Formula  Case  Method  Remark  Result
an extra Ru atom in amorphous Ru37Ta37N26  relaxed from the largest voids, mean over sites  RPBE on r2SCAN geometries  the same calculation in r2SCAN missed its lab check; a learned potential made the glass; single hops understate the barrier to diffusion  barrier of the easiest single hop 1.34 eV; solution energy at the easiest hop's saddle (against bulk Ru) 2.41 eV
Mo atom dissolved interstitially in amorphous Ni60Nb40  atom relaxed after insertion at the largest voids, unweighted mean over sites  r2SCAN  this method missed its lab check; a learned potential made the glass; some hops end in hardly any well; single hops understate the barrier to diffusion  barrier of the easiest single hop 1.60 eV
Al atom dissolved interstitially in amorphous W50Si20N30  atom relaxed after insertion at the largest voids, unweighted mean over sites  RPBE on r2SCAN geometries  the same calculation in r2SCAN missed its lab check; a learned potential made the glass; the glass settled further at some sites; single hops understate the barrier to diffusion  barrier of the easiest single hop 1.18 eV; solution energy at the easiest hop's saddle (against bulk Al) 1.14 eV
an extra Sn atom in amorphous Ta75Si25  relaxed from the largest voids, mean over sites  r2SCAN  this method missed its lab check; a learned potential made the glass; single hops understate the barrier to diffusion  barrier of the easiest single hop 1.47 eV; solution energy at the easiest hop's saddle (against bulk Sn) 3.55 eV